{"formula": "slab model of the tetragonal ZrO2 (001) surface (P42/nmc, free-standing, 7 cation layers)", "case": "indices defined for lattice constants 3.6, 3.6, 5.2 Å, nothing adsorbed", "xc": "r2SCAN+rVV10", "remark": "not checked against measurements", "surface energy (mean of both faces) [J/m²]": 1.6, "energy relative to the bulk monoclinic (P21/c) phase [meV per cation]": 440.7, "energy of the crystal that it was cut from relative to the bulk monoclinic (P21/c) phase [meV per cation]": 60.9, "magnitude of the difference between its faces' vacuum levels [eV]": 0.01}
{"formula": "slab model of the tetragonal Hf0.5Zr0.5O2 (001) surface (P42/nmc, free-standing, 6 cation layers)", "case": "indexed on a 3.6 × 3.6 × 5.2 Å cell, Hf and Zr in alternate planes, at +1.5% biaxial strain, bare, held to its symmetry", "xc": "HSE06 on r2SCAN+rVV10 geometries", "remark": "not checked against measurements; keeps its phase only while its symmetry is held", "surface energy (mean of both faces, relative to the equally strained crystal) [J/m²]": 1.3, "energy relative to the bulk monoclinic (P21/c) phase without strain [meV per cation]": 514.2, "magnitude of the difference between its faces' vacuum levels [eV]": 0.00}